Simulation summary

We ran r²SCAN on an ordered alloy with Be on 1 of 8 Al sites in AlN (space group P63mc, No. 186) (wurtzite, charge-neutral Al7BeN8 supercell, space group P3m1, (10-10)[-12-10] shear, other stress components relaxed) and found that its energy increase ΔE relative to the unsheared crystal at 1.4% shear strain is 0.6 meV per atom, its energy increase ΔE relative to the unsheared crystal at 3.5% shear strain is 3.7 meV per atom, its energy increase ΔE relative to the unsheared crystal at 7% shear strain is 15.2 meV per atom, its energy increase ΔE relative to the unsheared crystal at 10.5% shear strain is 34.4 meV per atom, its energy increase ΔE relative to the unsheared crystal at 14% shear strain is 60.7 meV per atom and its energy increase ΔE relative to the unsheared crystal at 17.5% shear strain is 93.1 meV per atom.
We ran r²SCAN on Ge (space group Fd-3m) (in shear on (110) along [1-10], other stresses relaxed) and found that its energy increase ΔE relative to the unsheared crystal at 1.4% shear strain is 0.6 meV per atom, its energy increase ΔE relative to the unsheared crystal at 3.5% shear strain is 3.5 meV per atom, its energy increase ΔE relative to the unsheared crystal at 7% shear strain is 14.2 meV per atom, its energy increase ΔE relative to the unsheared crystal at 10.5% shear strain is 31.7 meV per atom, its energy increase ΔE relative to the unsheared crystal at 14% shear strain is 55.2 meV per atom and its energy increase ΔE relative to the unsheared crystal at 17.5% shear strain is 84.0 meV per atom.
When an ordered alloy with Sn on 1 of 32 Si sites in Si (space group Fd-3m, No. 227) (Si31Sn (I-43m), uncharged cell, pure shear stress on (111) along [11-2], other stresses zero) is calculated with r²SCAN, the energy increase ΔE relative to the unsheared crystal at 21% shear strain is 129.6 meV per atom, the energy increase ΔE relative to the unsheared crystal at 24.5% shear strain is 166.3 meV per atom, the energy increase ΔE relative to the unsheared crystal at 28% shear strain is 205.3 meV per atom, the energy increase ΔE relative to the unsheared crystal at 31.5% shear strain is 245.8 meV per atom, the energy increase ΔE relative to the unsheared crystal at 35% shear strain is 286.1 meV per atom and the energy increase ΔE relative to the unsheared crystal at 38.5% shear strain is 325.9 meV per atom.
We ran r²SCAN on cubic TiN (space group Fm-3m, No. 225) (under (110)[001] shear, all other stress components relaxed) (remark: past the first instability in r2SCAN) and found that its energy increase ΔE relative to the unsheared crystal at 31.5% shear strain is 548.1 meV per atom, its energy increase ΔE relative to the unsheared crystal at 35% shear strain is 680.1 meV per atom, its energy increase ΔE relative to the unsheared crystal at 38.5% shear strain is 830.0 meV per atom, its energy increase ΔE relative to the unsheared crystal at 42% shear strain is 993.5 meV per atom and its energy increase ΔE relative to the unsheared crystal at 45.5% shear strain is 1143.0 meV per atom.
When LiNbO3 (space group R3c) (LiNbO3-type structure, in tension along [2-1-13], other stresses relaxed) is calculated with r²SCAN, the elastic strain energy per atom under a tensile strain of 1% is 0.6 meV per atom, the elastic strain energy per atom under a tensile strain of 2.5% is 3.5 meV per atom, the elastic strain energy per atom under a tensile strain of 5% is 13.2 meV per atom, the elastic strain energy per atom under a tensile strain of 7.5% is 27.3 meV per atom, the elastic strain energy per atom under a tensile strain of 8.8% is 35.2 meV per atom and the elastic strain energy per atom under a tensile strain of 10% is 43.3 meV per atom.
We ran r²SCAN on cubic Pt (space group Fm-3m, No. 225) (under (110)[001] shear, all other stress components relaxed) (remark: a lower, probably false magnetic state was set aside) and found that its energy increase ΔE relative to the unsheared crystal at 1.4% shear strain is 0.5 meV per atom and its energy increase ΔE relative to the unsheared crystal at 3.5% shear strain is 2.9 meV per atom.
We ran r²SCAN on cubic NiAl (space group Pm-3m, No. 221) (under (110)[1-11] shear, all other stress components relaxed) and found that its energy increase ΔE relative to the unsheared crystal at 21% shear strain is 66.7 meV per atom, its energy increase ΔE relative to the unsheared crystal at 24.5% shear strain is 86.2 meV per atom, its energy increase ΔE relative to the unsheared crystal at 28% shear strain is 107.1 meV per atom, its energy increase ΔE relative to the unsheared crystal at 28.9% shear strain is 112.8 meV per atom, its energy increase ΔE relative to the unsheared crystal at 29.8% shear strain is 118.4 meV per atom and its energy increase ΔE relative to the unsheared crystal at 31.5% shear strain is 129.6 meV per atom.
We ran r²SCAN on cubic HfN (space group Fm-3m, No. 225) (under uniaxial tension along [100], all other stress components relaxed) and found that its elastic strain energy per atom under a tensile strain of 1% is 2.1 meV per atom, its elastic strain energy per atom under a tensile strain of 2.5% is 12.3 meV per atom, its elastic strain energy per atom under a tensile strain of 5% is 43.8 meV per atom and its elastic strain energy per atom under a tensile strain of 7.5% is 89.2 meV per atom.
When hexagonal GaN (space group P63mc, No. 186) (wurtzite, equibiaxial tensile strain in the (11-20) plane, out-of-plane stress relaxed) is calculated with r²SCAN, the strain energy at 12% biaxial strain is 349.1 meV per atom.
When cubic RuAl (space group Pm-3m, No. 221) (compressive loading in the [100] direction, uniaxial stress state) is calculated with r²SCAN (remark: the structure may change to another form before the highest stress; past the first instability in r2SCAN), the E_strain at 30% compressive strain is 2039.4 meV per atom.
When an ordered alloy with Al on 1 of 4 Ga sites in GaAs (space group F-43m, No. 216) (electrically neutral P-43m cell of Ga3AlAs4, tensile test along [111], fully relaxed apart from the imposed strain) is calculated with r²SCAN, the elastic strain energy per atom under a tensile strain of 1% is 1.0 meV per atom, the elastic strain energy per atom under a tensile strain of 2.5% is 6.1 meV per atom, the elastic strain energy per atom under a tensile strain of 5% is 23.5 meV per atom, the elastic strain energy per atom under a tensile strain of 7.5% is 51.1 meV per atom, the elastic strain energy per atom under a tensile strain of 10% is 86.9 meV per atom and the elastic strain energy per atom under a tensile strain of 12.5% is 128.9 meV per atom.
When Au (space group Fm-3m) (in tension along [111], other stresses relaxed) is calculated with r²SCAN, the elastic strain energy per atom under a tensile strain of 1% is 0.4 meV per atom, the elastic strain energy per atom under a tensile strain of 2.5% is 2.3 meV per atom and the elastic strain energy per atom under a tensile strain of 5% is 9.3 meV per atom.